Simulation summary

Task: estimate the GGA-PBEsol result for Ag2CdSnSe2Te2 (space group Fmm2, #42) (remark: without LO-TO splitting).
Answer: top zone-centre optical mode 201 cm^-1

Task: estimate the PET-OMAD-S (machine-learned potential) result for SnSi6C (space group Cm, #8).
Answer: mean atomic volume 18.3 Å^3/atom